Simulation summary

r²SCAN gives orthorhombic Gd<sub>3</sub>Tl<sub>7</sub> intermetallic in Cmmm a maximum atomic magnetic moment μ<sub>max</sub> of 7.27 μB, a net magnetization of 0.00 T, a spin polarization ratio at the Fermi energy (absolute value) of 0.00 % and a lowest energy among non-FM spin configurations, referenced to FM of -32 meV per magnetic atom.
r2SCAN+rVV10 gives tetragonal MgPtGa<sub>4</sub> intermetallic in I4/mcm a magnetization M of 0.00 μB/atom.